Calculated properties

Within harmonic transition-state theory on rev-vdW-DF2, the reaction CF3CHCHC(CF3)O* → CF3CCHC(CF3)O* + H* on Al-terminated θ-CuAl2(001) (remark: this method missed its lab check on barriers; the surface itself rearranges) is found to have a log10 kb (s⁻¹ per site, unit coverages) at 300 °C of 6.8.
Within r2SCAN with HSE06 band edges, the Cr interstitial in cubic scandium(III) oxide (Ia-3, No. 206) (remark: a lower state may be missing; less sure for a partly filled d or f shell; the host's gap may be too narrow) is found to have a (0/+) defect level above the top of the valence band of 4.66 eV and a (0/+) defect level below the bottom of the conduction band of 1.03 eV.
Within harmonic transition-state theory on rev-vdW-DF2, dissociation of adsorbed cyclo[CH(O)CHCHCHCHCH] into cyclo[CCHCHCH(O)CHCH]* and H* on Mo(110) (remark: this method missed its lab check on barriers) is found to have a log10(kf/s⁻¹) at 200 °C of 4.0, a log10(kf/s⁻¹) at 300 °C of 5.6, a log10(kf/s⁻¹) at 400 °C of 6.8 and a log10 kb (s⁻¹ per site, unit coverages) at 300 °C of 4.9.
Within DFT-HSE06, a Ta-on-Si substitution in zinc blende Si0.5Ge0.5 (ordered alloy, lowest-energy configuration for each charge state) (remark: not checked against measurements) is found to have a relaxation volume (charge state +1, electron reservoir at the VBM) of -3.2 Å³, a relaxation volume (charge state +1, electron reservoir at the CBM) of -6.0 Å³, a (dE_f/dε_∥)_min over orientations, (001) biaxial strain, tension positive, q = +1, EF = E_VBM of -24 meV/%, a largest (most positive) strain derivative of the formation energy among defect orientations, (001) biaxial tension, charge state +1, Fermi level at the valence band maximum of 114 meV/%, a strain sensitivity of the defect formation energy under [110] uniaxial tensile stress, signed minimum over orientations (q = +1, Fermi level at VBM) of -65 meV/% and a maximum strain derivative of the defect formation energy over orientations, uniaxial tension along [110], charge state +1, Fermi level at the VBM of 93 meV/%.
Within r2SCAN+rVV10, wurtzite Al0.75Sc0.25N with Zn on 2.08% of the cation sites and O on 2.08% of the anion sites (stress-free, one quasi-random Al35Sc12ZnN47O cell, lowest unconstrained path found for polarization reversal in 48 formula units) is found to have a V‡ per cation site of 22.71 Å³, a transition-state c/a ratio of 1.538 and a calculated VBM–CBM gap (at the transition state) of 2.97 eV.
a short-circuited capacitor of tetragonal P42/nmc ZrO2(100) with Ti-terminated TiN(111) electrodes (8 cation planes thick, clamped to the polar phase's lattice, pseudocubic indices, fourfold axis in the plane along the polar phase's long axis, rock-salt TiN strained to fit the film, abrupt single-domain model, at the narrower of its two interfaces) was studied in r2SCAN+rVV10 (remark: not checked against measurements), where its film–electrode spacing, measured from the outermost cations to the first electrode plane equals 2.66 Å, its interface-plane rumpling on the electrode side equals 0.17 Å, its area-normalized Bader charge of the adjacent half-electrode equals 5.82 e/nm², its mean Bader charge on the outermost oxygen atoms of the film equals -1.41 e and its greatest out-of-plane protrusion of the film's O atoms past its interfacial cation layer equals 1.52 Å.
an isolated pair of neutral H and Nb atoms (lowest electronic state found, head-on collision, by centre-of-mass energy) was studied in scalar-relativistic CCSD(T) (remark: not checked against measurements), where its apsis of the collision at 1000 eV equals 0.1829 Å and its apsis of the collision at 3000 eV equals 0.0973 Å.
Within ωB97M-V/SMD//B3LYP-D4 with 12 explicit outer waters, the displacement of 3 H2O from [Pb(H2O)6]²⁺(aq) by C2O4²⁻(aq) to form [Pb(C2O4)(H2O)3](aq) (ligand, in any protonation state: oxalate) (remark: this method missed its lab check; the method's mean absolute error on like measurements is 1.8 log units) is found to have a log10 K_assoc at T = 25 °C of 7.5 and a standard free energy of reaction (ΔG°_r, 25 °C) of -43.0 kJ mol⁻¹.
Within r2SCAN+rVV10, RP Sr2TiO4 ((001) layer biaxially strained by -1%, I4/mmm space group) (remark: not checked against measurements) is found to have an effective coordination number of Ti of 5.9, a max. Ti displacement from ideal site of 0.00 Å and a max. O displacement from ideal site of 0.04 Å.
Within r2SCAN+rVV10//rev-vdW-DF2, Si2H6 adsorbed on Si-terminated TaSi2(10-12) precovered with 6.5 I per nm² (slab area 1.53 × 10⁻¹⁴ cm² per cell) (remark: the search may have missed a lower arrangement of the layer; a rough estimate, and no saddle; the path's top lies elsewhere) is found to have an adlayer penetration energy, referenced to the gas-phase molecule of 1.17 eV.
Within transition-state theory on HSE06-D3(BJ)//r2SCAN+rVV10, the reaction Mo(NtBu)2(NMe2)* + H2 → MoH(NtBu)(NHtBu)(NMe2)* on amorphous Al2O3 slab with a surface OH density of 7.2 nm⁻² after a single ligand exchange between (NtBu)2(NMe2)2Mo and O-H* giving O-Mo(NtBu)2(NMe2)* and Me2NH (2.22 nm² slab cell, gas phase at 10 Pa) (remark: not checked against measurements; one patch of a glass that a learned potential made; the precursor's own reaction is doubtful; the slab has a lower form; with estimated vibrations) is found to have a log10 k_fwd (k_fwd in s⁻¹, adsorbed reactant) at 250 °C of -6.1.
A vanadium-on-Al substitution in monoclinic Al7BN8 (Cm, No. 8) (ordered alloy, Wyckoff position 4b, coordinated by 4 N at an average distance of 1.90 Å) was studied in r2SCAN with HSE06 band edges (remark: this method missed its lab check on levels), where its zero-phonon energy for hole capture at a centre of charge 0 equals 2.59 eV, its reorganisation energy λ for hole capture by a centre of charge 0 equals 0.80 eV, its mean phonon energy ħω for hole capture at q = 0 equals 84 meV, its lower limit of the Huang-Rhys parameter for hole capture at q = 0 equals 9.5, its classical barrier for nonradiative hole capture in charge state 0 equals 1.00 eV and its luminescence band width at 300 K for capture of a hole by the defect with charge 0 equals 0.64 eV.